Simulation summary

## Zn₃Sb₂ (R-3c)
OFR2 results
density of states within about 0.2 eV of the Fermi energy: 0.068 states/eV per atom

## Ca₅Pb₄Al (P4/mmm)
DFT-LDA results
density of states within about 0.2 eV of the Fermi energy: 0.372 states/eV per atom

## Ti2Te3 (R-3)
LDA (VWN) results
density of states within about 0.2 eV of the Fermi energy: 0.778 states/eV per atom

## Ti₄AsSb₂Bi (P2/m)
MS-B86bl results
density of states within about 0.2 eV of the Fermi energy: 0.644 states/eV per atom

## alpha-TiPt
LAK results
density of states within about 0.2 eV of the Fermi energy: 0.833 states/eV per atom
mean Fermi velocity ⟨vF⟩: 3.613 10⁵ m/s

## MnTaNb (P3m1), at the lattice parameters of TiTaNb
HSE06 hybrid DFT results
density of states within about 0.2 eV of the Fermi energy: 0.617 states/eV per atom
mean Fermi velocity ⟨vF⟩: 5.616 10⁵ m/s

## GdAgAl4Ge2 (R-3m)
r2SCAN meta-GGA results
density of states within about 0.2 eV of the Fermi energy: 0.193 states/eV per atom
spin polarisation of the electronic states near the Fermi level: 6.87 %
largest local magnetic moment (spin contribution): 7.141 μB

## VN₄ (P-1)
DFT-LDA results
remark: not the ground state
density of states within about 0.2 eV of the Fermi energy: 0.434 states/eV per atom
spin polarisation of the electronic states near the Fermi level: 15.95 %
largest local magnetic moment (spin contribution): 1.409 μB

## AuSbSn (R-3m), on the lattice of CuSbSn
AM05 results
density of states within about 0.2 eV of the Fermi energy: 0.261 states/eV per atom

## Ir4Ru5Ni (P4/mmm)
r2SCAN meta-GGA results
density of states within about 0.2 eV of the Fermi energy: 1.030 states/eV per atom

## V₅Co (Cmmm)
r2SCAN meta-GGA results
density of states within about 0.2 eV of the Fermi energy: 0.894 states/eV per atom

## CdRhTe (F-43m)
WC results
density of states within about 0.2 eV of the Fermi energy: 0.564 states/eV per atom
mean Fermi velocity ⟨vF⟩: 5.541 10⁵ m/s